Simulation summary

Crystal  Symmetry  Case  Functional  Remark  Result
RhAl  Pm-3m  free-standing 1.47 nm thick (110) film, 7 atomic layers  RPBE on rescaled r²SCAN geometries  this method missed its lab check on elements' work functions  WF 4.74 eV
Cl/Mo(100) with 20.2 Cl atoms nm⁻² adsorbed on the originally clean surface  -  0.79 nm^2 surface supercell  RPBE//r²SCAN+rVV10  a rebuilt layer, which a real surface needn't reach; its electronic state is in doubt; r2SCAN+rVV10 missed its lab check on level shifts; r2SCAN+rVV10's magnetism here may be an artefact  surface work function 5.09 eV; shift in work function (ΔΦ) caused by the surface modification 1.18 eV